Lu-doped m-ZrO2 (P21/c), 6.25 cat% Lu, with 1.56% compensating O vacancies, film constrained in plane to the (001) net of the polar phase, biaxially strained by 0%, own lowest-energy orientation, alloy modeled by one Zr30Lu2O63 SQS
functional: HSE06 on r2SCAN+rVV10 geometries
remark: not checked against measurements
calculated band gap (counting any defect levels): 5.1 eV

180° polarization domain wall on (21-30) in wurtzite-structure ZnO, IDB*-type boundary kinked every 2½ cells, advancing by displacement of its kinks, biaxially strained by +1% in the plane normal to the polar axis
functional: r2SCAN+rVV10
remark: not checked against measurements; small changes of the gap are unreliable
calculated band gap (of a single domain, on the supercell's k-mesh): 1.2 eV
calculated band gap (with the walls, on the supercell's k-mesh): 1.2 eV
valence band edge relative to a single domain's: 0.03 eV
conduction band edge relative to a single domain's: 0.02 eV

P42/nmc tetragonal Hf0.5Zr0.5O2, Sb on 6.25% of cation sites, compensating O vacancies on 1.56% of O sites, fully relaxed, single Hf15Zr15Sb2O63 SQS
functional: GGA-PBEsol
remark: not checked against measurements; the tetragonal cell is distorted, and is tetragonal only on average
calculated band gap (counting any defect levels): 2.9 eV

wurtzite AlN with 33.3% In on the cation sublattice, 0% biaxially strained (0001) film, disorder represented by a single Al32In16N48 SQS, concerted polarization flip through the flat-layered hexagonal structure
functional: HSE06 on r2SCAN+rVV10 geometries
calculated band gap (at the transition state): 3.0 eV

TiO2 (rutile), (110) film clamped to the lattice of RuO2, space group Cmm2
functional: HSE06 on r2SCAN+rVV10 geometries
remark: not checked against measurements
calculated band gap: 3.6 eV

zinc blende AlN with Mg on 8.33% of the cation sites and Hf on 8.33% of the cation sites, stress-free, one quasi-random Al40Mg4Hf4N48 cell
functional: LDA
remark: the same calculation in HSE06 missed its lab check
calculated band gap (counting any defect levels): 2.1 eV

Hf0.5Zr0.5O2 with molybdenum on 12.5% of its cation sites and charge-compensating vacancies on 6.25% of its cation sites, in the polar orthorhombic Pca2_1 phase, fully relaxed, single Zr14Hf12Mo4O64 SQS
functional: HSE06 on r2SCAN+rVV10 geometries
remark: not checked against measurements
calculated band gap (counting any defect levels): 3.1 eV

magnesium- and silicon-codoped wurtzite GaN, with 12.5% and 12.5% of cation sites occupied, respectively, zero stress, single Ga36Mg6Si6N48 SQS, lowest-energy unconstrained switching path found, 48 f.u. reversed
functional: HSE06 on r2SCAN+rVV10 geometries
calculated band gap (at the transition state): 3.0 eV

perovskite SrHfO3, (111) film at +2% biaxial strain, space group P21/c
functional: HSE06 on r2SCAN+rVV10 geometries
remark: not checked against measurements
calculated band gap: 5.7 eV

perovskite BaTiO3, (110) film at -2% biaxial strain, space group Amm2
functional: GGA-PBEsol
remark: not checked against measurements
calculated band gap: 2.0 eV

Ga0.75Sc0.25N in the flat-layer P6_3/mmc-type hexagonal structure (planarity imposed), 16.7% of cation sites occupied by La, fully relaxed, single Ga28Sc12La8N48 SQS
functional: r2SCAN+rVV10
remark: the same calculation in HSE06 missed its lab check
calculated band gap (counting any defect levels): 1.5 eV

monoclinic (P21/c) Hf0.5Zr0.5O2 with Ni on 9.38% of the cation sites and compensating vacancies on 4.69% of the O sites, stress-free, one quasi-random Zr15Hf14Ni3O61 cell
functional: HSE06
remark: not checked against measurements
calculated band gap (counting any defect levels): 4.4 eV